formula  symmetry  functional  remark  result
orthorhombic Ba4Mn3O10B  #38  r2SCAN+U  -  second-order elastic constant C44 52.7 GPa; second-order elastic constant C55 64.2 GPa; second-order elastic constant C66 66.3 GPa
CsCuS6  P-1  r2SCAN+rVV10  -  second-order elastic constant C44 11.1 GPa; second-order elastic constant C55 6.5 GPa; second-order elastic constant C66 7.8 GPa; second-order elastic constant C14 1.4 GPa; second-order elastic constant C15 -2.7 GPa; second-order elastic constant C16 -0.9 GPa
monoclinic Sn2Cr3Mn3O16  #8  r2SCAN+U  -  second-order elastic constant C46 -2.6 GPa
Li2MnSiO4  Pc  r2SCAN+U  -  second-order elastic constant C44 38.2 GPa; second-order elastic constant C55 46.2 GPa; second-order elastic constant C66 40.9 GPa; second-order elastic constant C15 -0.3 GPa; second-order elastic constant C25 -0.8 GPa; second-order elastic constant C35 -1.8 GPa
Ba5Al5Sb  P-6m2  DFT-r2SCAN  -  second-order elastic constant C11 62.8 GPa; second-order elastic constant C12 16.4 GPa; second-order elastic constant C13 15.0 GPa; second-order elastic constant C33 67.6 GPa; second-order elastic constant C44 17.4 GPa
monoclinic Au4Cu2Pd3  #12  DFT-r2SCAN  -  second-order elastic constant C11 204 GPa; second-order elastic constant C12 147 GPa; second-order elastic constant C13 147 GPa; second-order elastic constant C22 203 GPa; second-order elastic constant C23 151 GPa; second-order elastic constant C33 190 GPa
monoclinic Ga11BiBa2O20  #8  DFT-r2SCAN  -  second-order elastic constant C11 144 GPa; second-order elastic constant C12 60.3 GPa; second-order elastic constant C13 60.5 GPa; second-order elastic constant C22 178 GPa; second-order elastic constant C23 76.5 GPa; second-order elastic constant C33 185 GPa
monoclinic InZn2Y8  #12  DFT-r2SCAN  -  second-order elastic constant C44 28.7 GPa; second-order elastic constant C55 19.4 GPa; second-order elastic constant C66 33.4 GPa; second-order elastic constant C15 -8.7 GPa; second-order elastic constant C25 8.7 GPa; second-order elastic constant C35 -3.6 GPa
tetragonal LaBa4Se5  #139  r2SCAN+rVV10  -  second-order elastic constant C11 78.2 GPa; second-order elastic constant C12 47.0 GPa; second-order elastic constant C13 13.5 GPa; second-order elastic constant C33 108 GPa; second-order elastic constant C44 16.6 GPa; second-order elastic constant C66 49.1 GPa
orthorhombic AlBiSr2Se5  #36  r2SCAN+rVV10  -  second-order elastic constant C44 18.4 GPa; second-order elastic constant C55 37.9 GPa; second-order elastic constant C66 25.8 GPa
monoclinic Ag2SrGeSe2S2  #5  DFT-r2SCAN  -  second-order elastic constant C11 61.7 GPa; second-order elastic constant C12 40.1 GPa; second-order elastic constant C13 22.6 GPa; second-order elastic constant C22 99.0 GPa; second-order elastic constant C23 34.3 GPa; second-order elastic constant C33 51.4 GPa
Sr2LaF7  P3m1  DFT-r2SCAN  -  second-order elastic constant C11 140 GPa; second-order elastic constant C12 97.3 GPa; second-order elastic constant C13 49.0 GPa; second-order elastic constant C33 133 GPa; second-order elastic constant C44 36.0 GPa; second-order elastic constant C14 -9.4 GPa
rhombohedral GaPt6Ba2Ge  #166  DFT-r2SCAN  -  second-order elastic constant C11 181 GPa; second-order elastic constant C12 94.7 GPa; second-order elastic constant C13 79.4 GPa; second-order elastic constant C33 156 GPa; second-order elastic constant C44 17.2 GPa; second-order elastic constant C14 -9.7 GPa
orthorhombic Zr2Sc  #63  DFT-r2SCAN  -  second-order elastic constant C44 37.4 GPa; second-order elastic constant C55 40.8 GPa; second-order elastic constant C66 49.1 GPa
trigonal Ga2MoTa3C2  #156  DFT-r2SCAN  -  second-order elastic constant C11 334 GPa; second-order elastic constant C12 111 GPa; second-order elastic constant C13 167 GPa; second-order elastic constant C33 313 GPa; second-order elastic constant C44 157 GPa; second-order elastic constant C14 1.6 GPa
orthorhombic Ir2FeY2  #71  DFT-r2SCAN  -  second-order elastic constant C44 26.5 GPa; second-order elastic constant C55 33.6 GPa; second-order elastic constant C66 53.7 GPa
monoclinic Ga2La3Si2  #12  DFT-r2SCAN  -  second-order elastic constant C46 8.1 GPa
tetragonal SnBa4Te5  #139  r2SCAN+rVV10  -  second-order elastic constant C11 58.8 GPa; second-order elastic constant C12 34.6 GPa; second-order elastic constant C13 8.7 GPa; second-order elastic constant C33 83.5 GPa; second-order elastic constant C44 10.4 GPa; second-order elastic constant C66 38.4 GPa
hexagonal HgK6S4  #186  r2SCAN+rVV10  -  second-order elastic constant C11 44.2 GPa; second-order elastic constant C12 22.1 GPa; second-order elastic constant C13 17.7 GPa; second-order elastic constant C33 29.1 GPa; second-order elastic constant C44 11.2 GPa
LaRu2PN  Cmcm  DFT-r2SCAN  -  second-order elastic constant C44 57.6 GPa; second-order elastic constant C55 76.4 GPa; second-order elastic constant C66 81.8 GPa
Ca2Pd4As3P  P-4m2  DFT-r2SCAN  -  second-order elastic constant C11 131 GPa; second-order elastic constant C12 77.4 GPa; second-order elastic constant C13 96.9 GPa; second-order elastic constant C33 153 GPa; second-order elastic constant C44 19.5 GPa; second-order elastic constant C66 19.4 GPa
hexagonal AlZnMg6  #187  DFT-r2SCAN  -  second-order elastic constant C11 80.4 GPa; second-order elastic constant C12 35.3 GPa; second-order elastic constant C13 27.6 GPa; second-order elastic constant C33 88.2 GPa; second-order elastic constant C44 18.6 GPa
monoclinic CaTa2O11P2  #15  DFT-r2SCAN  -  second-order elastic constant C11 281 GPa; second-order elastic constant C12 55.7 GPa; second-order elastic constant C13 65.0 GPa; second-order elastic constant C22 147 GPa; second-order elastic constant C23 46.4 GPa; second-order elastic constant C33 171 GPa
triclinic MgCrO4·5H2O  #2  r2SCAN+rVV10  -  second-order elastic constant C11 61.2 GPa; second-order elastic constant C12 32.8 GPa; second-order elastic constant C13 24.7 GPa; second-order elastic constant C22 61.8 GPa; second-order elastic constant C23 23.9 GPa; second-order elastic constant C33 53.6 GPa
tetragonal Al2FeMn  #139  DFT-r2SCAN  -  second-order elastic constant C11 165 GPa; second-order elastic constant C12 119 GPa; second-order elastic constant C13 86.8 GPa; second-order elastic constant C33 161 GPa; second-order elastic constant C44 112 GPa; second-order elastic constant C66 140 GPa
monoclinic CaSbF5  #14  DFT-r2SCAN  -  second-order elastic constant C46 4.1 GPa
HfZr5C4  C2/m  DFT-r2SCAN  -  second-order elastic constant C44 78.1 GPa; second-order elastic constant C55 93.9 GPa; second-order elastic constant C66 119 GPa; second-order elastic constant C15 -3.5 GPa; second-order elastic constant C25 2.0 GPa; second-order elastic constant C35 -10.7 GPa
hexagonal Sn3Ga2Ba  #191  DFT-r2SCAN  elastically unstable  second-order elastic constant C11 51.6 GPa; second-order elastic constant C12 38.2 GPa; second-order elastic constant C13 36.4 GPa; second-order elastic constant C33 54.3 GPa; second-order elastic constant C44 -3.4 GPa
monoclinic MoHf3B4  #6  DFT-r2SCAN  -  second-order elastic constant C46 2.0 GPa
monoclinic WCoSr2O6  -  r2SCAN+U  -  second-order elastic constant C46 -0.7 GPa
Ca2Mg3  P4/mmm  DFT-r2SCAN  -  second-order elastic constant C11 34.5 GPa; second-order elastic constant C12 22.9 GPa; second-order elastic constant C13 25.7 GPa; second-order elastic constant C33 35.6 GPa; second-order elastic constant C44 29.4 GPa; second-order elastic constant C66 23.7 GPa
triclinic MoTiAgO6  #1  DFT-r2SCAN  -  second-order elastic constant C24 -18.2 GPa; second-order elastic constant C25 0.6 GPa; second-order elastic constant C26 16.6 GPa; second-order elastic constant C34 -21.1 GPa; second-order elastic constant C35 16.7 GPa; second-order elastic constant C36 5.1 GPa